When the gas-phase ion-pair formation e⁻ + SiH2F(NsBu2) → SiHF(NsBu2)⁺ + H⁻ + e⁻ is calculated with PBE0-D3(BJ)//ωB97X-D3(BJ) (remark: not checked against measurements), the thermochemical threshold energy at 0 K is 9.36 eV.